Calculated properties

According to RPBE//r²SCAN+rVV10, the reaction SiH2Cl2(g) → SiH2Cl* + Cl* (dissociative adsorption) at neighbouring atoms of two dimers in one row (bare Ge and bare Ge) on hydrogen-passivated (2×1) reconstruction of the silicon (001) surface, outside the reaction site (A = 2.36 nm² per surface cell) (remark: r2SCAN+rVV10 missed its lab check on barriers; a barrierless path may exist) has an E_a (relative to the adsorbed state) of 0.37 eV, a relative energy of the transition state (zero = separated reactants) of 0.42 eV, an E_a,rev of 1.48 eV and an overall energy barrier (largest rise from any state to a later one) of 0.42 eV. According to PBE0-D3(BJ)//ωB97X-D3(BJ), the reactant complex of the gas-phase reaction MoO2Br2 + SiH3OH → MoO2(OSiH3)Br + HBr (singlet; second reactant: a molecular model of a lone silanol, in its smallest model; surface modeled: silica) (remark: not checked against measurements) has an enthalpy at 298 K with respect to the infinitely separated reactants of -28.8 kJ mol⁻¹. According to TASK, LuPdIn (space group P-62m) (remark: not checked against measurements) has a product of bulk resistivity and electron mean free path for current along a, with constant mean free path of 24.2 ×10⁻¹⁶ Ω m², a c-axis ρ₀λ figure of merit in the constant-mean-free-path approximation of 9.12 ×10⁻¹⁶ Ω m² and a ρλ averaged over directions at constant λ of 15.6 ×10⁻¹⁶ Ω m². According to r²SCAN ΔSCF, a phosphorus–vacancy defect pair (P_N–Va_N) in wurtzite gallium nitride (charge +1, atom: P with 4 Ga at 2.21 to 2.23 Å, part of the defect) (remark: such values missed their lab check, which had only other elements) has a P 2p BE shift referenced to the phosphorus-on-gallium defect with charge +2 of -5.71 eV, an initial-state contribution to the P 2p core-level shift relative to substitutional P on the Ga site in charge state +2 of -5.17 eV and a final-state relaxation contribution to the P 2p BE shift (reference: P on the Ga sublattice at charge +2) of -0.54 eV. At the harmonic transition-state theory on RPBE//rev-vdW-DF2 level, the surface reaction SiBr3CH3_ads → SiBr3_ads + CH3_ads on TaSi2(10-12), Si termination (remark: only an estimate, as no saddle converged; further bonds break past the saddle) shows a lg(k_rev/s⁻¹) at 300 °C, site-normalised, unit coverages of -5.6 and a log10 of the reactive sticking probability at 300 °C of -24.5. At the r²SCAN+rVV10 level, an O atom (bonded to C) of gaseous pivalic acid (tBuCOOH) (isolated molecule) shows an O–C bond length of 1.20 Å. According to HSE06 ΔSCF on r²SCAN geometries, a random atom in a-InGaZnO4 (cooling rate 270 K/ps) (defectless) (remark: not checked against measurements; a learned potential made the glass) has a mean O 1s core-level binding-energy shift over the 7 sites bonded to 1 In, 1 Ga and 2 Zn (relative to the O mean in the defect-free film) of 0.21 eV, an O 1s core-level binding energy shift relative to the O average in the defect-free film, averaged over the 3 sites bonded to 1 In and 2 Zn of -0.90 eV, an O 1s core-level binding energy shift relative to the O average in the defect-free film, averaged over the 5 sites bonded to 1 In and 3 Zn of -0.06 eV, a Zn 2p core-level shift (CLS) averaged over 16 sites and referenced to the mean Zn binding energy in the defect-free film of -0.05 eV, a Zn 2p core-level binding energy shift relative to the Zn average in the defect-free film (minimum over 16 sites) of -0.53 eV and an E_b(Zn 2p, highest of 16 sites) − E_b(Zn 2p, defect-free film mean) of 0.57 eV. According to scalar-relativistic MP2, an isolated pair of neutral Fe and W atoms (lowest electronic state found, head-on collision, by centre-of-mass energy) (remark: not checked against measurements; lacks spin-orbit coupling, which matters here; less sure, as one determinant describes the pair poorly; far from CCSD(T), as second order isn't enough) has a r_min(E = 1 eV) of 1.426 Å. At the r²SCAN level, an O atom (bonded to 1 In and 2 Ga at 1.86 to 2.12 Å) in amorphous In-Ga-Zn oxide (In:Ga:Zn = 2:2:1) (defect-free, quenched sample 8) (remark: such values missed their lab check; a learned potential made the glass) shows a ¹⁷O quadrupolar coupling constant C_Q of 4.53 MHz and a quadrupolar asymmetry of 0.40. According to r²SCAN, an In atom (bonded to 5 O; 3.57 Å from the defect) at interstitial H (charge -1; as H on metal; nearest metals Ga at 1.5 Å, Ga at 2.3 Å, Zn at 2.5 Å, Zn at 3.0 Å and Ga at 3.1 Å) in non-crystalline In–Ga–Zn oxide with [In]:[Ga]:[Zn] = 1:1:4 (remark: not checked against measurements; a learned potential made the glass; usually not the lowest form at this charge; without the cell's charged background, about 0.2 eV higher per unit of positive charge; with the core hole its sign may differ) has an In 1s binding energy shift in the initial-state approximation, relative to the In mean in the pristine film of -0.27 eV and an In 1s binding energy shift without final-state effects, relative to the same atom in the absence of the defect of -0.44 eV. According to HSE06, Ce on Zr's site in monoclinic ZrO2 (space group P21/c) (remark: the carriers may be the host's own; a charge may not be stable; not checked against measurements) has a highest stable defect charge state of 2 e. According to rev-vdW-DF2, an antiparallel-stacked heterobilayer of SnS2 atop GaS with the stacking sequence AbbA BaC (sites labeled bottom to top, uppercase for anions and lowercase for cations, strained to the same lattice parameter) (remark: not checked against measurements) has a valence-band maximum (VBM) vs. vacuum above the slab of -6.348 eV and a CB edge position vs. top vacuum level of -5.433 eV. At the PBE0-D3(BJ)//ωB97X-D3(BJ) level, the gas-phase dissociative ionization e⁻ + GeH2Cl2 → GeHCl2 + H⁺ + 2 e⁻ (remark: not checked against measurements) shows a minimum energy thermochemically required for the reaction at 0 K of 16.90 eV. According to rev-vdW-DF2//r²SCAN+rVV10, the reaction Al* + F* + NH3(g) → Al(NH2)* + HF(g) at a top Al atom (originally bonded to 5 F) on α-AlF3(01-12) at its fivefold site (1.92 nm² cell) (remark: not checked against measurements) has a reaction energy for uptake of the ligand of 0.42 eV. According to r²SCAN+rVV10, the reaction Mo(cht)(CO)3 → Mo(cht)(CO)2* + CO* (Mo(cht)(CO)3 = tricarbonyl(cycloheptatriene)molybdenum) on bare TiSi2 (C54) (001) (A = 1.57 nm² per cell) (remark: not checked against measurements; other bonds change too; the slab has a lower form) has a ΔE_r for forming the adsorbed products from the non-interacting reactants of -3.26 eV. According to HSE06 on r²SCAN geometries, Ga-doped ZnO (P63mc, 2.08% of Zn sites substituted, 8.8×10²⁰ cm⁻³) (periodic neutral impurities, r2SCAN lattice of the undoped host, spin-orbit coupling neglected) (remark: not checked against measurements) has a host-core-aligned shift of the valence band maximum (VBM) with doping of -0.030 eV, a spectral weight P_Km(k) of the valence band edge state of 95 %, a percentage contribution of gallium to the valence band maximum (VBM) of 0.1 %, a dopant-induced CB edge shift (host-core reference) of -0.158 eV, a spectral weight retained by the conduction band edge of 99 % and a gallium character of the conduction band edge of 1.8 %.